First-principles data

When the first intermediate in the aqueous cleavage of the Si-Ge bond of SiH(GeH3)(OH)-GeH3 (a cluster model of SiGe) by F⁻ (3 further explicit waters, etchant at 1 mol/L, associative path; at this point: adduct) is calculated with B3LYP-D4/C-PCM, the Si-Ge bond distance (bond to the leaving group) is 2.407 angstrom, the interatomic distance between Si and F in the new bond is 1.810 angstrom and the bond angle between the newly attached and departing groups is 91 deg. We ran LAK on r2SCAN geometries on an O atom (bonded to 1 In and 3 Zn at 1.92 to 2.13 Å) in amorphous indium gallium zinc oxide with an atomic ratio of In:Ga:Zn = 1:3:6 (undefected host, quenched structure no. 4) (remark: such values missed their lab check; a learned potential made the glass) and found that its C_Q (e²qQ/h) of ¹⁷O is -3.02 MHz. We ran r2SCAN on r2SCAN+rVV10 geometries on a P atom (bonded to 3 C and Au) of gaseous trimethyl(trimethylphosphine)gold (AuMe3(PMe3)) (isolated molecule) and found that its ground-state q_Bader(P) is 1.85 e and its q_Bader(P) with the core hole (hole charge included) is 0.45 e. We ran HSE06+rVV10 on r2SCAN+rVV10 geometries on one Cr atom on defect-free freestanding single-layer 1H-WS₂ (remark: the same calculation in r2SCAN+rVV10 missed its lab check) and found that its E_ads at the most favorable site, referenced to the isolated atom, positive for binding is 0.83 eV and its transition-state energy relative to the isolated atom, for passage through the sheet is 3.43 eV. We ran r2SCAN on r2SCAN+rVV10 geometries on reacted H2O2 (split into 2 × OH (on Mo)) on bare (110)-oriented molybdenum surface (at a coverage of 0.89/nm²) (remark: other products may be lower) and found that its surface work function in the presence of the adsorbate is 3.85 eV. When the non-dissociated screw dislocation in gallium phosphide (F4̄3m, No. 216) (Burgers vector 1/2⟨110⟩, line along ⟨110⟩, core structure: glide set, reconstructed with a double period, dipole array with cores 19 Å apart) is calculated with r²SCAN (remark: not checked against measurements), the core energy for a core radius of one Burgers vector is 0.469 eV/Å, the dislocation energy per unit length, including core and elastic contributions is 0.905 eV/Å, the prelogarithmic energy factor is 0.403 eV/Å and the excess volume per unit length, ΔV/L is 2.3 Å³/Å. We ran CCSD(T)//ωB97X-D3(BJ) on the gas-phase dissociative electron attachment e⁻ + SeH(SiMe3) → SeH⁻ + SiMe3 (remark: not checked against measurements) and found that its thermochemical threshold Eth(0 K) is 1.39 eV. We ran r2SCAN+rVV10 on perovskite SrTiO₃ with 4 Sr replaced by La and 4 Ti by Sc in a supercell of 8 formula units (single SQS, zero stress, space group P1, pseudocubic axes with a ≤ b ≤ c) (remark: not checked against measurements) and found that its a-axis length is 3.969 angstrom, its unit cell parameter b is 3.970 angstrom, its c-axis lattice constant is 3.984 angstrom, its cell volume per formula unit is 62.78 Å³, its mean angle subtended at a shared anion by adjacent octahedral cations is 158.0 deg and its largest absolute difference between a cell angle and 90° is 0.2 deg. We ran r²SCAN on Li₂CuAs (P6₃/mmc, No. 194) (cell and coordinates from the r²SCAN meta-GGA) and found that its Fermi velocity averaged over the Fermi surface is 5.79 ×10⁵ m/s. When B₂H₆ on the bare NiAl(110) surface (non-dissociative adsorption, θ = 1.08 nm⁻²) is calculated with rev-vdW-DF2 (remark: partly dissociated, with a bond stretched by over 18%; at best metastable, as a reacted form is lower in r2SCAN+rVV10), the shortest bond from adsorbate H to surface Ni is 1.54 angstrom. We ran ωB97M-V//r2SCAN+rVV10 on the reaction InCl3* → In vacancy + InCl3(g) at a top In atom (originally bonded to 3 O and 3 F) on fluorinated bixbyite In₂O₃(111), F areal density 3.4 × 10¹⁴ cm⁻² (in-plane supercell area: 1.78 nm2) (remark: not checked against measurements; a state may be metastable) and found that its E_des of the etch product is 5.88 eV. We ran HSE06 on r2SCAN+rVV10 geometries on polar o-Hf₀.₅Zr₀.₅O₂ with 18.8% of the cations replaced by In and 4.69% of the O sites left vacant as compensation (fully relaxed, one Hf₁₃Zr₁₃In₆O₆₁ SQS, lowest unconstrained polarization switching pathway found for 32 f.u.) (remark: not checked against measurements; the polar phase is strongly distorted; a more distorted form of the stress-free polar phase is lower; its saddle is one of uniform reversal) and found that its ΔEsw (switching barrier) is 32.5 meV per formula unit.